r²SCAN with semicore states gives an O atom (bonded to 2 In and 1 Ga at 1.84 to 2.11 Å) in a-InGaZnO4 (low density, 5.24 g/cc) (defect-free, quenched sample 5) (remark: such values missed their lab check; a learned potential made the glass) an oxygen-17 quadrupolar coupling C_Q of 4.87 MHz.